Simulation summary

K2CuVS4 (Fddd) / r2SCAN and r2SCAN+rVV10 / wavenumber of the highest-lying longitudinal polar phonon 503 cm-1
celsian-type BaAl2Ge2O8 / DFT-r2SCAN / wavenumber of the highest-lying longitudinal polar phonon 1004 cm-1